[r2SCAN+rVV10] Ti2SnO5 [Pnma, #62]: ΔHf = -2.80 eV/atom